Computed values

With HSE06 on r2SCAN geometries, we obtain for an O atom (bonded to 2 Ga and 1 Zn at 1.81 to 1.94 Å) (the lower in coupling of 2 such) in amorphous Ga-Zn-O with Ga:Zn = 5:1 (quenched structure 1, no defects) (remark: such values missed their lab check; a learned potential made the glass) an electric quadrupole coupling constant C_Q of the O-17 nucleus of -4.98 MHz. Calculations on an O atom (bonded to 1 In and 2 Ga; 2.53 Å from the defect) at interstitial H (charge -1; as a hydroxyl; nearest metals Ga at 2.5 Å, Ga at 2.6 Å, Ga at 2.6 Å, In at 2.9 Å and In at 2.9 Å) in a-In–Ga–Zn–O with cation ratio In:Ga:Zn = 2:3:1 with HSE06 on r2SCAN geometries (remark: such values missed their lab check; a learned potential made the glass; it may ionize in a larger cell; metals trap two of the electrons, and in HSE06 such forms are almost never as stable as charge +1) yield an electric quadrupole coupling constant C_Q of the O-17 nucleus of 4.86 MHz. With LAK on r2SCAN geometries, we obtain for an O atom (bonded to 3 In at 2.09 to 2.14 Å) in low-density amorphous InGaZnO4 (5.24 g/cm³) (quenched structure 5, no defects) (remark: such values missed their lab check; a learned potential made the glass) an electric quadrupole coupling constant C_Q of the O-17 nucleus of 5.76 MHz. With HSE06 on r2SCAN geometries, we obtain for an O atom (bonded to 3 In and 1 Ga; 3.04 Å from the defect) at interstitial H (charge -1; as H on metal; nearest metals In at 1.8 Å, Zn at 1.8 Å, In at 2.8 Å, Zn at 2.8 Å and Zn at 3.0 Å) in a-In–Ga–Zn–O with cation ratio In:Ga:Zn = 3:1:2 (remark: such values missed their lab check; a learned potential made the glass; usually not the lowest form at this charge; includes a lasting rearrangement of the glass) an electric quadrupole coupling constant C_Q of the O-17 nucleus of 3.69 MHz.